According to r2SCAN+DMFT at 600 K with a fixed double counting, Hf$_{2}$TaMn$_{3}$ [No. 194] (remark: with mostly assumed scattering) has a paramagnet's electronic thermal conductivity at 600 K by DMFT of 15.3 W/(m K).